NiZn2Si (I-4m2) by vdW-DF-cx (remark: doubtful: it includes the strain energy of another functional's geometry) => formation energy -0.06 eV per atom
ordered Sc0.75Al0.25N (I4/mmm), P = 2.5 GPa by r2SCAN meta-GGA => relative volume change -1.100 %
Ta10PdPt (C2/m) by EAM (force field) => arithmetic mean of the Voigt and Reuss shear moduli 61.11 GPa, Young's modulus (Voigt–Reuss–Hill average) 165.2 GPa, highest zone-center phonon frequency of the computed cell 175.3 1/cm, Poisson's ratio νH in the Hill approximation 0.351, polycrystalline P-wave velocity 4.043 km s⁻¹, isotropic aggregate VS 1.934 km s⁻¹
RbCl (R3m) by PET-OMAD-S (machine-learned potential) => ΘD (elastic) 159.7 K [lab value: RbCl (Fm-3m): Debye temperature = 165 K (calorimetric, low-temperature limit)]
RbCsO6 (Cmmm) by vdW-DF3-opt2 => electronic density of states near the Fermi level (within about 0.2 eV) 1.474 states/eV per atom
WMoS4 (P-6m2), -3% uniaxial strain along [11-20] by BEEF-vdW (remark: without LO-TO splitting) => highest phonon wavenumber at q = 0 (without LO–TO splitting) 460 1/cm
Sc6Al2CN (Fm-3m) by HSE06 hybrid DFT => calculated band-gap energy 0.00 eV
Ti2Hf3WC3 (P3m1) by DFT (PBEsol) => intrinsic resistivity at 300 K 58.5 uOhm cm
CaAlIn (I4/mmm) by HSE06 hybrid DFT => electronic density of states near the Fermi level (within about 0.2 eV) 0.457 states/eV per atom
BaSrZn3O5 (Amm2) by HSE06 hybrid DFT (remark: doubtful) => calculated min. direct gap 1.884 eV
α-silver gallium oxide (R-3m) by HSE06 hybrid DFT => lowest Γ-point phonon frequency excluding acoustic modes (imaginary reported as negative) 81.18 1/cm
Ga2AlPSb2 (P3m1), -2% biaxial strain in the (10-10) plane by DFT (PBEsol) => lowest Γ-point phonon frequency excluding acoustic modes (imaginary reported as negative) 38.44 1/cm
Ag3Al2GaSe6 (C2) by HSE06 hybrid DFT (remark: doubtful: it includes the strain energy of another functional's geometry) => alloy formation enthalpy from the P-4m2 parent compounds AgAlSe2 and AgGaSe2 0.570 meV atom⁻¹
Sc3SbSe2 (Immm), P = 0.5 GPa by DFT (PBEsol) => electronic density of states near the Fermi level (within about 0.2 eV) 0.508 states/eV per atom
AlRhH6 (R-3m) by r2SCAN meta-GGA => calculated band-gap energy 0.00 eV
Rb4RuO4 (C2/m), +1.12% shear strain between [100] and [010] by vdW-DF-cx => largest local magnetic moment (spin contribution) 1.234 Bohr magnetons
Ba3PtO4 (I4/mmm) by HSE06 hybrid DFT => calculated band-gap energy 2.97 eV
Sc3Co2Ga (P4/mmm), uniaxial ε_[001] = -3.6%, ε⊥ = 0 by r2SCAN meta-GGA => magnetic moment per atom 0.17 μB per atom
Sr3BeN2O (P4/mmm) by r2SCAN meta-GGA => formation energy -1.58 eV per atom
Mo2Co3Ag (P-6m2), in the Mo2Co3Ni lattice by r2SCAN meta-GGA (remark: without LO-TO splitting) => highest phonon wavenumber at q = 0 (without LO–TO splitting) 296 1/cm
LaFeF6 (Fm-3m), +1.6% isotropic strain within the (110) plane by SCAN => calculated band-gap energy 2.63 eV
ordered Ga0.25Al0.75P0.75Sb0.25 (R3m) by DFT-LDA => formation energy -0.40 eV per atom
full-Heusler MnCo2Sn, -1.5% isotropic strain within the (001) plane by DFT (PBEsol) => lowest Γ-point phonon frequency excluding acoustic modes (imaginary reported as negative) 201.6 1/cm
rock-salt TiN (Fm-3m), +2.4% biaxial strain in the (111) plane, other dimensions held by DFT (PBEsol) => intrinsic resistivity at 300 K 18.3 uOhm cm [lab value: unstrained TiN (rock-salt, Fm-3m): resistivity = 25 μΩ cm]